First-principles data

| Compound | Space group | Functional | Result |
|---|---|---|---|
| BiMgO3 | Pnma | DFT-r2SCAN | imaginary part of the dielectric constant due to interband transitions at 3 eV 4.0; imaginary part of the dielectric constant due to interband transitions at 5 eV 2.9 |
| Sc2Pt2Si | C2/c | DFT-r2SCAN | imaginary part of the dielectric constant due to interband transitions at 0.5 eV 77; imaginary part of the dielectric constant due to interband transitions at 0.75 eV 58; imaginary part of the dielectric constant due to interband transitions at 1 eV 35; imaginary part of the dielectric constant due to interband transitions at 1.25 eV 28; imaginary part of the dielectric constant due to interband transitions at 1.5 eV 21; imaginary part of the dielectric constant due to interband transitions at 2 eV 17 |
| Sc2Au2Sn | P4/mbm | DFT-r2SCAN | imaginary part of the dielectric constant due to interband transitions at 0.5 eV 25; imaginary part of the dielectric constant due to interband transitions at 0.75 eV 53; imaginary part of the dielectric constant due to interband transitions at 1 eV 47; imaginary part of the dielectric constant due to interband transitions at 1.25 eV 27; imaginary part of the dielectric constant due to interband transitions at 1.5 eV 24; imaginary part of the dielectric constant due to interband transitions at 2 eV 27 |
| Ba2MgPt4Sb3 | P-4m2 | DFT-r2SCAN | imaginary part of the dielectric constant due to interband transitions at 3 eV 9.3; imaginary part of the dielectric constant due to interband transitions at 5 eV 6.3 |